According to r2SCAN on HSE06 geometries, C on O's site next to Sr on Hf's site in monoclinic HfO2 (P21/c) (charge -1, spin 1/2, on the O site with 3 Hf at a mean 2.08 Å, about C1 symmetry, nucleus: Hf with 7 O at 2.05 to 2.21 Å, 3.04 Å from the atom with the most spin) has an integrated spin magnetization in the atom's Voronoi volume of 0.009 electrons. At the DD-PBE0 on HSE06 geometries level, a defect pair of a W substitutional on Hf and a Si substitutional on Hf in HfZrO$_4$ (HZO) (Pc) (polar orthorhombic phase, Hf and Zr in alternate (001) planes, charge 0, spin 1, about C1 symmetry, nucleus: Zr with 7 O at 2.06 to 2.26 Å, 3.35 Å from the atom with the most spin) shows an integrated spin magnetization in the atom's Voronoi volume of 0.009 electrons.